Computed values

formula, space group, case, method, remark, result
TaVO4, P-421m, spins alternating (100) planes, DFT-PBEsol, doubtful, D(E) averaged from about 0.4 eV below to about 0.4 eV above EF 0.524 states/eV per atom
Hf3CeSi4, "Pm, No. 6", +1% uniaxial deformation along [100], DFT-PBEsol, -, strain-induced change in total energy 1.196 meV/atom; uniaxial stress σ (positive in tension) 2.151 GPa